First-principles data

Ag5 Lu4 Zr1 (space group P4/mmm) by vdW-DF-cx (remark: doubtful: it includes the strain energy of another functional's geometry) → formation enthalpy -0.2 eV per atom